With HSE06 on r²SCAN+rVV10 geometries, we obtain for an unsupported (001) nanosheet comprising 6 cationic layers of t-Hf₀.₅Zr₀.₅O₂ (P42/nmc) (1×2 periodicity, adsorbate-free, plane-by-plane Hf/Zr alternation, hkl relative to a 3.6 × 3.6 × 5.2 Å cell) (remark: not checked against measurements; it may have no barrier to the lower form; only metastable; the k-mesh can miss a band edge) an EA (bulk band edge, mean of both faces) of 3.00 eV.
Calculations on a free-standing (111) slab of polar orthorhombic (Pca21) ZrO₂ with 5 cation layers ([001] polar axis, 1×2 in-plane cell, 1 OH⁻ per 92 Å² cell bound to the positive side, each balanced by one H⁺ bound to the negative side) with one-shot HSE06 on r²SCAN+rVV10 orbitals and geometries (remark: not checked against measurements; sensitive to the arrangement of H; the k-mesh can miss a band edge) yield an electron affinity of the P+ face measured from the bulk E_C of 1.70 eV and an electron affinity from the bulk CBM at the negative polar surface of 2.44 eV.
Calculations on a free-standing (101) slab of polar orthorhombic (Pca21) HfO₂ with 12 cation layers (c-axis polarization, per 36 Å² cell: 1 extra F⁻ on the positive side, 1 F in place of O on the negative side) with r²SCAN+rVV10 (remark: not checked against measurements; the k-mesh can miss a band edge) yield an electron affinity of the P+ face measured from the bulk E_C of 2.16 eV and an electron affinity from the bulk CBM at the negative polar surface of 2.57 eV.